At the PBEsol level, a sheet of TaWS4 (remark: doubtful: it includes the strain energy of another functional's geometry) shows an enthalpy of mixing from the two-dimensional end members TaS2 and WS2 of the same structure type of 13.82 meV per atom. At the PBE level, a 2D sheet of Ta3WS8 (remark: doubtful: the cell and its end members may not have kept one structure) shows an enthalpy of mixing from the two-dimensional end members TaS2 and WS2 of the same structure type of 8.055 meV per atom. According to PBE, a 2D sheet of TaW3S8 (remark: doubtful: the cell and its end members may not have kept one structure) has an enthalpy of mixing from the two-dimensional end members TaS2 and WS2 of the same structure type of 11.77 meV per atom.